Computed values

Within HSE06@PBE, an ultrathin sheet of SnSe2 is found to have an E_vac − E_CBM of 5.09 eV.

Within PBEsol, an ultrathin sheet of GeP is found to have an E_vac − E_CBM of 4.04 eV.

A sheet of Ge2PBr (+2.4% biaxial strain in its plane) was studied in r²SCAN, where its E_vac − E_CBM equals 4.59 eV.

An ultrathin sheet of ZnGeI6 was studied in PBE0@PBE, where its E_vac − E_CBM equals 5.39 eV.

An ultrathin sheet of GeSb2Se2Te2 (isotropic in-plane strain of +1.5%) was studied in HSE06@PBE (remark: doubtful: the step to a band edge, which was taken from another method's bands, may not hold here), where its E_vac − E_CBM equals 5.25 eV.

Within PBEsol, an ultrathin sheet of PtSe2 is found to have an E_vac − E_CBM of 4.37 eV.

Within PBEsol, an ultrathin sheet of ordered Sn0.5Ge0.5Se2 is found to have an E_vac − E_CBM of 5.52 eV.

Within LDA, an ultrathin sheet of AlP is found to have an E_vac − E_CBM of 3.23 eV.